{"formula": "orthorhombic Bi4Se3O4", "sg": "Amm2, No. 38", "case": "ε_biax = -3.6% in the (010) plane, all other strains zero", "xc": "DD-RSH-CAM", "theoretical lowest direct band-gap energy E_dir [eV]": 1.843}
{"formula": "tetragonal GaMnGe", "sg": "P4/nmm, No. 129", "case": "shear strain of +2.25% between the [110] and [001] directions", "xc": "r2SCAN", "lowest zone-center optical phonon frequency (negative if imaginary) [cm⁻¹]": 92.53}
{"formula": "monoclinic Zn2Ca2SeS3", "sg": "C2, No. 5", "xc": "r2SCAN", "volume per atom [Å³/atom]": 23}
{"formula": "cubic RuBe2H6", "sg": "Fm-3m, No. 225", "xc": "PET-OMAD-S (machine-learned potential)", "volume per atom [Å³/atom]": 6}